DFT results

reaction Mo(N(CH3)2)4* + H* → Mo(N(CH3)2)3* + HN(CH3)2* on Si-terminated Mo5Si3(110) by RPBE//rev-vdW-DF2 (remark: a lower path, on which other bonds change too, may exist; a much lower path may exist) → barrier height from the separately adsorbed reactants 2.97 eV
wurtzite GaN [P63mc], Mo on Ga's site, charge +2, spin 1/2, about Cs symmetry, nucleus: Mo with 4 N at 1.90 to 1.93 Å, part of the defect and with the most spin by PBEsol on HSE06 geometries → net spin within the atom's Voronoi cell 0.685 electrons
hexagonal WS₂ [P6₃/mmc], 2H polytype, in tension along [10-10], other stresses relaxed by r2SCAN+rVV10 → gap between the layers (at 12.5% tensile strain) 3.090 Å, gap between the layers (at 15% tensile strain) 3.086 Å, gap between the layers (at 17.5% tensile strain) 3.084 Å, gap between the layers (at 20% tensile strain) 3.079 Å, gap between the layers (at 22.5% tensile strain) 3.071 Å, gap between the layers (at 25% tensile strain) 3.057 Å
HCOOH* → CHOH* + O* on Ru(0001) with 1.9 chd per nm², 1.59 nm² cell, chd: 1,3-cyclohexadiene by rev-vdW-DF2 (remark: this method missed its lab check on clean surfaces' barriers; the clean surface's cell may differ in width) → transition-state energy relative to that on the clean surface, both referenced to the gas phase 0.14 eV
GaP, sulfur incorporated on the phosphorus sublattice neighboring sulfur incorporated on the phosphorus sublattice, charge +1, spin 1/2, about C2v symmetry, nucleus: P with 4 Ga at 2.32 to 2.36 Å, 6.0 Å from the atom with the most spin, mean of 2 alike by hybrid DFT (HSE06) (remark: this charge is never the stable one) → net spin within the atom's Voronoi cell 0.016 electrons, s contribution to the site's PAW-sphere spin magnetisation 0.003 electrons, local p-channel spin population (PAW-sphere projection) 0.003 electrons, integrated d spin density inside the atomic PAW sphere 0.001 electrons
beta-Ga₂O₃, rhenium incorporated on the gallium sublattice, on the Ga site with 6 O neighbours at a mean 2.00 Å, net spin 2 μB at charge +2 and 3 μB at charge +1 by hybrid DFT (HSE06) → offset ΔQ of the potential energy curve minima for charge states +2 and +1 1.64 amu^½ Å, largest atomic displacement between the +2 and +1 charge states 0.10 Å
antimonselite (Sb₂Se₃), cadmium incorporated on the antimony sublattice, on the 4c site with 6 Se neighbours at a mean 2.95 Å by hybrid DFT (HSE06) (remark: not checked against measurements) → (−/+) charge transition level above the VBM 0.36 eV, (−/+) charge transition level below the CBM 1.08 eV
alpha-Al₂O₃, lanthanum incorporated on the aluminum sublattice neighboring carbon incorporated on the aluminum sublattice, charge -2, spin 1/2, about C1 symmetry, nucleus: O with 1 C at 1.43 Å and 3 Al at 1.89 to 2.07 Å, 1.43 Å from the atom with the most spin by hybrid DFT (HSE06) → ¹⁷O A_iso -12.8 MHz, axial component of the ¹⁷O hyperfine tensor, (A∥ − A_iso)/2 -9.90 MHz, ¹⁷O quadrupolar coupling constant CQ -6.31 MHz, asymmetry parameter η 0.54, net spin within the atom's Voronoi cell 0.055 electrons, s contribution to the site's PAW-sphere spin magnetisation 0.001 electrons
amorphous GaZnO_x (Ga/Zn = 1/2), O atom (bonded to 1 Ga and 3 Zn; 3.28 Å from the defect) at an O vacancy (charge +2; the missing O was bonded to 4 Zn; nearest metals Zn at 2.2 Å, Zn at 2.6 Å, Zn at 2.8 Å, Ga at 3.1 Å and Zn at 3.3 Å) by LAK on r2SCAN geometries (remark: such values missed their lab check; a learned potential made the glass; includes a lasting rearrangement of the glass; the sign means little, as η is near 1) → C_Q(¹⁷O) -2.28 MHz
amorphous InZnO_x (In/Zn = 1/2), O atom (bonded to 1 In and 3 Zn; to 4 Zn without the defect; 2.11 Å from the defect) at an O vacancy (charge +2; the missing O was bonded to 1 In and 3 Zn; nearest metals Zn at 1.6 Å, Zn at 2.2 Å, Zn at 2.2 Å, In at 3.2 Å and In at 3.3 Å) by DFT (r2SCAN) (remark: not checked against measurements; a learned potential made the glass; includes a lasting rearrangement of the glass; without the cell's charged background, about 0.2 eV higher per unit of positive charge; with the core hole its sign may differ) → O 1s binding energy shift in the initial-state approximation, relative to the O mean in the pristine film 0.04 eV, initial-state contribution to the O 1s binding energy shift, referenced to the same atom with no defect present 0.29 eV
hexagonal InN [P6₃mc], Sc_In at the inversion domain boundary with the IDB* structure on the (101̄0) plane, charge 0 by DFT (r2SCAN) → Q_Bader(Sc), site nearest the fault plane 1.91 e, d_min(Sc–X) at the site nearest the fault plane, X = any neighboring atom 2.102 Å, Q_Bader(Sc), far from the fault 1.92 e, dNN(Sc) far from the fault 2.107 Å, relaxation volume far from the fault -2.5 Å^3
substitutional Mn on Ti sites at the (131) twin boundary in C54 TiSi₂, 2.74 solute atoms per nm², with a the shortest axis and c the longest by LDA + Landauer transport (remark: the same calculation in r2SCAN missed its lab check on pure metals' clean boundaries; the functionals differ widely on the added resistance; what a magnetic solute adds depends strongly on the functional; the functionals differ on the solute's moment; may not be converged; its magnetic state is unsure) → specific resistance of the spin-up channel 4.76 fΩ m², RA_↓ 4.76 fΩ m²